According to optB86b-vdW, WRbN₂F in P4/mmm, No. 123 has a calculated band gap of 0.00 eV.
According to SevenNet-0 (machine-learned potential), ordered In₀.₅Ga₀.₅N in P4̄m2, No. 115 has a formation energy per atom of -0.18 eV atom⁻¹.